Calculated properties

With r²SCAN on r²SCAN+rVV10 geometries, we obtain for a surface Al atom (bonded to 9 Al, and to B of the adsorbate; level with the adsorbate-free surface's top heavy atom; one of 2 alike) beside the adsorbed product of the step BCl3 → BCl2* + Cl* on pristine Al(111) (coverage 0.91 per nm²) (remark: the product may have lower forms) a ground-state q_Bader(Al) of 0.55 e and a final-state Bader charge of Al, including the core-hole charge of -1.04 e. With HSE06 on r²SCAN geometries, we obtain for an O atom (bonded to 3 In; 2.87 Å from the defect) at an O vacancy (charge 0; the missing O was bonded to 3 In; nearest metals In at 1.8 Å, In at 1.9 Å, In at 2.2 Å, Zn at 3.4 Å and Zn at 3.5 Å) in amorphous In-Zn-O with In:Zn = 5:1 (remark: such values missed their lab check; a learned potential made the glass; it may ionize in a larger cell; includes a lasting rearrangement of the glass; the sign means little, as η is near 1) a NQCC C_Q for ¹⁷O of 3.04 MHz. Calculations on an In atom (neighbours O at 2.12, 2.13, 2.14, 2.22, 2.26 and 2.27 Å; nearest metal Zn at 2.98 Å; 3.53 Å from the defect) at an O vacancy (charge +2; the missing O was bonded to 2 Ga; nearest metals Ga at 1.6 Å, Ga at 2.7 Å, Zn at 2.8 Å, Ga at 3.1 Å and In at 3.5 Å) in amorphous phase of In-Ga-Zn-O with 1:3:2 cation stoichiometry with HSE06 on r²SCAN geometries (remark: such values missed their lab check, which had only other elements; a learned potential made the glass; includes a lasting rearrangement of the glass) yield a ¹¹⁵In nuclear quadrupole coupling constant (C_Q) of 149 MHz and a quadrupolar asymmetry of 0.70. With r²SCAN on HSE06 geometries, we obtain for As on N's site next to Mn on Ga's site in wurtzite GaN (P63mc) (charge +2, spin 1, about C3v symmetry, nucleus: Ga with 4 N at 1.93 to 2.03 Å, 3.26 Å from the atom with the most spin, mean of 6 alike) a ⁶⁹Ga quadrupole coupling constant of 25.7 MHz and a Voronoi atomic spin population ρ of 0.006 electrons. With HSE06, we obtain for B on Al's site next to Y on Al's site in wurtzite AlN (P63mc) (in its lowest form at each charge) (remark: not checked against measurements) a (0/+) donor level above the valence band of 0.89 eV, a rate of change with pressure of ET − EV for the (+1/0) level of -17 meV/GPa and a pressure coefficient of EC − ε(+1/0) of 60 meV/GPa. Calculations on Al on Y's site in cubic Y2O3 (Ia-3) (charge +1, spin 1/2, on the Y site with 6 O at a mean 2.28 Å, about C1 symmetry, nucleus: O with 1 Al at 1.87 Å and 3 Y at 2.39 to 2.57 Å, 2.77 Å from the atom with the most spin) with HSE06 yield an atomic p spin population ρp (PAW sphere) of 0.074 electrons. With PBEsol ΔSCF on r²SCAN+rVV10 geometries, we obtain for a Si atom (bonded to H and 3 C) of intact adsorbed SiHMe3 on bare β-Si3N4 (0001) surface (coverage 0.67 per nm²) (remark: not checked against measurements; the surface is metastable, as it has a lower form; at best metastable, as a reacted form is lower) a core-level Si 2p3/2 binding-energy shift (relative to Si bonded to H and 3 C in gaseous SiHMe3) of 0.80 eV. With r²SCAN+rVV10, we obtain for the reaction AlMe2* → AlMe* + Me* (further dissociation; following AlMe3 → AlMe2* + Me*; the grafted Al is bonded to four Ta of the surface) on bare Ta(110) surface (1.23 nm² cell) (remark: not checked against measurements) an activation energy from the start of the reaction path of 0.05 eV and a reverse activation energy of 0.25 eV. Calculations on Ta36Al24C40 in the amorphous state (melt-quenched) with PBEsol (remark: some light atoms bonded to each other; a learned potential made the glass) yield a minimum Al–Al pair distance r_min of 2.48 angstrom, a d_min(Al–Ta) of 2.60 angstrom, a d_min(Al–C) of 1.91 angstrom, a minimum Ta–Ta pair distance r_min of 2.67 angstrom, a d_min(Ta–C) of 2.01 angstrom and a minimum C–C pair distance r_min of 1.37 angstrom. Calculations on tetragonal HfO2:Ga,V (P42/nmc, 9.38% Ga and 9.38% V relative to all cations) (stress-free, one quasi-random Hf26Ga3V3O64 cell) with HSE06 on r²SCAN+rVV10 geometries (remark: the same calculation in r2SCAN+rVV10 missed its lab check; the tetragonal cell is distorted, and is tetragonal only on average) yield a total energy relative to the ferroelectric orthorhombic phase (Pca21) of -40.6 meV per formula unit. With RPBE ΔSCF on r²SCAN+rVV10 geometries, we obtain for a C atom (in CH3; bonded to 3 H, and to 3 Mo of the surface) of reacted ZnMe2 (split into CH3Zn (on Mo) and CH3 (on Mo)) on pristine Mo(110) (coverage 0.89 per nm²) (remark: its lab check passed, but had no case like this; other products may be lower) a C 1s core-level binding energy relative to EF (calibrated against one experimental peak) of 284.24 eV. With optB86b-vdW on r²SCAN geometries, we obtain for Mg on Nb's site in Nb2N (P-31m) (remark: not checked against measurements) a heat of solution of magnesium (references: bulk Mg and bulk Nb) of 1.21 eV. With RPBE//rev-vdW-DF2, we obtain for SiHCl3* dissociation into SiHCl2* and Cl* on Si-terminated NbSi2(10-12) with 16.3 preadsorbed F atoms per nm² (1.53 nm² cell) (remark: the layer has a lower arrangement that the search missed; the barrier may be too high, as the path starts above the reactants' lowest state; the surface itself rearranges; the layer rearranges into a higher form than its reference, and a lower one may exist; may include a further rebuilding of the surface; the clean surface's value is doubtful) a difference in gas-referenced transition-state energy between the covered and clean surfaces (covered − clean) of 5.27 eV. With r²SCAN, we obtain for decohesion between adjacent (100) planes in cubic BeTe (beryllium telluride) (F-43m) (cut between atomic planes 1.42 Å apart, with Be outermost on one side and Te on the other) (remark: not checked against measurements; the clean faces are a reconstruction, which may need heat to form; may depend on the slab's thickness) a work of cleavage into two relaxed (1×1) surfaces of 3.30 J m⁻². Calculations on initially bare Pd(111), after adsorbing 7.6 O per nm² (0.79 nm² cell) with r²SCAN+rVV10 (remark: a rebuilt layer, which a real surface needn't reach; from a provisional projection; its electronic state is in doubt; r2SCAN+rVV10's magnetism here may be an artefact) yield a mean ICOHP of the intact Pd–Pd back bonds before modification, for surface Pd bonded to 1 O of the added atoms of -0.90 eV and a mean ICOHP of the intact Pd–Pd back bonds after modification, for surface Pd bonded to 1 added O of -0.87 eV. With r²SCAN, we obtain for an In atom (neighbours O at 2.07, 2.08, 2.20 and 2.23 Å; nearest metal Zn at 3.19 Å; 2.08 Å from the defect) with the most spin in its sphere at an O vacancy holding one H (charge 0; as H on metal; the missing O was bonded to 2 In and 2 Zn; nearest metals Zn at 2.0 Å, In at 2.1 Å, In at 2.1 Å, Zn at 3.2 Å and Zn at 3.5 Å) in amorphous phase of In-Ga-Zn-O with 5:1:3 cation stoichiometry (remark: a learned potential made the glass; it may ionize in a larger cell; this form is never the stable one in HSE06) a s-orbital spin population in the atom's PAW sphere of 0.106 electrons, a p-electron spin moment of the atom within its PAW sphere of 0.073 electrons and a spin-up minus spin-down d occupation in the atom's PAW sphere of 0.002 electrons.